DFT results

HfO4Zr (P21, No. 4), copper on the hafnium site, alloy with ordered site occupancies; r²SCAN (remark: the spin is unsure); m_loc(Cu), q = +1, PAW-sphere projection 0.91 μB; m_loc(Cu), q = -1, PAW-sphere projection 0.91 μB; m_loc(Cu), q = -2, PAW-sphere projection 0.67 μB
ferroelectric LiTaO3 (R3c), Cu on Li's site; r²SCAN (remark: the spin is unsure); m_loc(Cu), q = +2, PAW-sphere projection 0.94 μB; m_loc(Cu), q = +1, PAW-sphere projection 0.68 μB